First-principles data

Crystal & Case & Functional & Remark & Result \\
\hline
Cu(iPr-amd) adsorbed on Al/Cu-terminated η2-CuAl(001) (axes b < c < a) & iPr-amd: N,N'-diisopropylacetamidinate & detailed balance with unit sticking on rev-vdW-DF2 & this method missed its lab check on binding energies & log10 of the desorption rate constant in s⁻¹ at 200 °C -24.9; log10 of the desorption rate constant in s⁻¹ at 300 °C -17.2; log10 of the desorption rate constant in s⁻¹ at 400 °C -11.7 \\
Sc replacing Hf near the interface of an amorphous HfO2 layer on amorphous SiO2 & 0.0 Å into the amorphous HfO2 from interface 2, at a site bonded to 7 O & HISS & one site in one model; involves a charge at which the stack's own anions bond to each other; the same calculation in HSE06 missed its lab check & E_t − E_v (+1/-1), a-HfO2 1.16 eV \\
InP (F-43m) with 6.25% of the In atoms replaced by Hg (1.2×10²¹ cm⁻³) & periodic array of neutral dopants, at the undoped r2SCAN+rVV10 lattice, no spin-orbit coupling & TASK on r2SCAN geometries & not checked against measurements & ratio of doped to pristine band group velocity at the Fermi level, with supercell folding corrected for 1.01; spectral weight of the unfolded band at the Fermi surface 76 %; Hg character of the band at the Fermi surface 8.0 %; replaced-atom character of the undoped band at the Fermi surface 1.6 % \\
α-Al2O3 & substitutional Ge impurity at the Al site paired with a substitutional Ca impurity at the Al site, in its lowest form at each charge & r2SCAN & not checked against measurements & relaxation volume ΔV_rel of the +2 charge state, Fermi energy at the valence band edge 15.1 Å³; charge-state +2 relaxation volume, Fermi level pinned to the conduction band edge 31.0 Å³ \\
monoclinic ZrO2(-111) with a bridging hydroxyl coverage of 4.5 OH/nm² & reaction O-H* + SiH2Cl2 → O-SiH2Cl* + HCl (first ligand exchange), 1.33 nm² cell & ωB97M-V//r2SCAN+rVV10 & not checked against measurements & E_ads before reaction (negative = bound) -1.90 eV; overall reaction energy, from separated reactants to separated products -1.06 eV \\
Si(110) with adsorbed H covering the rest of the surface & band of the antisymmetric Si-H stretch of SiH3 bonded to Ge (one mode per cell) at the reacting site after the step Si2H6(g) → SiH3* + SiH3* (at two bonded surface atoms (bare Si and bare Ge)), 1.3 nm² cell & r2SCAN+rVV10 & the product may have lower forms & band position (harmonic approximation) 2209 1/cm; anharmonic vibrational frequency in the Morse approximation 2132 1/cm; harmonic frequency with H replaced by D 1596 1/cm \\
dimerized Si0.5Ge0.5(100) with OH at the Si end and H at the Ge end of each dimer, on alternating sides of the row & etch step (*Ge)2(*GeH)Si(OH) + HF(g) → (*Ge)(*GeH)SiF(OH) + *GeH (HF breaking the Si-Ge back bond), at the Si that starts bonded to O at 1.66, Ge at 2.38, Ge at 2.39 and Ge at 2.46 Å, whose 2.38 Å bond breaks, 1.22 nm² cell & transition-state theory on r2SCAN+rVV10 & this method missed its lab check on barriers; one random arrangement of the alloy & log₁₀ of the barrier-crossing rate (s⁻¹ per free site) from the gas phase at 250 °C and 1 Torr -6.5; log₁₀ of the barrier-crossing rate (s⁻¹ per free site) from the gas phase at 600 °C and 1 Torr -2.7; log₁₀[k(25 °C)/s⁻¹] for reaction from the adsorbed complex -14.1; log₁₀[k(250 °C)/s⁻¹] for reaction from the adsorbed complex -2.5; log₁₀[k(600 °C)/s⁻¹] for reaction from the adsorbed complex 3.7 \\
bare (-111) surface of monoclinic HfO2 & Cl atom (bonded to 2 Hf of the surface) of reacted SiMe2Cl2 (split into C2H6ClSi (on Hf and O) and Cl (on Hf)), coverage 0.76 per nm² & PBEsol ΔSCF on r2SCAN+rVV10 geometries & not checked against measurements; other products may be lower & core-level Cl 2p3/2 binding-energy shift (relative to Cl bonded to Si in gaseous SiMe2Cl2) -2.18 eV \\